We ran DFT (r2SCAN) on NiGaSi in P4/nmm and found that its interband ε2 (3 eV) is 24 and its interband ε2 (5 eV) is 9.5.